Calculated properties

Task: estimate the r2SCAN result for indium incorporated on the silicon sublattice in tricopper silicide in C2/m (1 in 8).
Answer: a-axis length 5.135 Å, b 5.129 Å, c 7.653 Å, avg. dopant–NN distance (12 neighbors) 2.652 Å and relative change in volume per atom 2.287 %

Q: What does r2SCAN give for manganese incorporated on the copper sublattice (site 1 of 2) in Cu3AsS4 in I-42m (1 in 12)?
A: The a-axis length is 5.300 Å, the c is 10.52 Å, the avg. dopant–NN distance (4 neighbors) is 2.377 Å and the relative change in volume per atom is 1.976 %.